Formula, Case, Functional, Result
gaseous SnF(OH), name: fluoro(hydroxo)tin, ωB97M-V//ωB97X-D3(BJ), Sn 5s character of the orbital vacated on vertical ionization 36 %; O 2p character of the orbital vacated on vertical ionization 29 %; Sn 5p character of the orbital vacated on vertical ionization 20 %; F 2p character of the orbital vacated on vertical ionization 11 %; RMS radius of the orbital vacated by vertical ionization 1.8 Å
gaseous SnCl(OMe), name: chloro(methoxo)tin, ωB97M-V//ωB97X-D3(BJ), Sn 5s character of the orbital vacated on vertical ionization 26 %; O 2p character of the orbital vacated on vertical ionization 25 %; Sn 5p character of the orbital vacated on vertical ionization 22 %; Cl 3p character of the orbital vacated on vertical ionization 16 %; H 1s character of the orbital vacated on vertical ionization 5 %; RMS radius of the orbital vacated by vertical ionization 2.0 Å